Computed values

Compound & Symmetry & Theory & Result \\
\hline
half-Heusler titanium cobalt antimonide & F$\bar{4}$3m, cubic & HSE06 hybrid DFT & spin magnetic moment of Ti 0.00 μ_B; spin magnetic moment of Co 0.00 μ_B \\
TiMn$_2$ Laves phase & - & vdW-DF-cx & spin magnetic moment of Ti 0.00 μ_B; spin magnetic moment of Mn 0.00 μ_B \\
Ti$_4$Ni$_2$O & Fd$\bar{3}$m, cubic & HSEsol & spin magnetic moment of Ti 0.47 μ_B; spin magnetic moment of Ni 0.54 μ_B \\
Ti$_5$Ge$_3$ & P6$_3$/mcm, hexagonal & BEEF-vdW & spin magnetic moment of Ti 0.00 μ_B \\
Ti$_2$Ga & P6$_3$/mmc, hexagonal & RPBE & spin magnetic moment of Ti 0.00 μ_B \\
TiNiSb & F$\bar{4}$3m, cubic & PBE+U & spin magnetic moment of Ti 0.00 μ_B \\
rhombohedral TiF3 & R-3c & r²SCAN+D4 & spin magnetic moment of Ti 0.72 μ_B \\
A15 Ti$_3$Ir & Pm$\bar{3}$n, cubic & rVV10 & spin magnetic moment of Ti 0.00 μ_B \\
B2 nickel titanium & Pm$\bar{3}$m, cubic & BLYP & spin magnetic moment of Ti 0.00 μ_B; spin magnetic moment of Ni 0.00 μ_B \\
TiAu$_2$ & I4/mmm, tetragonal & HSE06 hybrid DFT & spin magnetic moment of Ti 1.04 μ_B \\
Na$_2$Ti$_2$Sb$_2$O & I4/mmm, tetragonal & HSE06 hybrid DFT & spin magnetic moment of Ti 0.73 μ_B \\
Pd2TiIn & Fm-3m & optB86b-vdW & spin magnetic moment of Ti 0.00 μ_B \\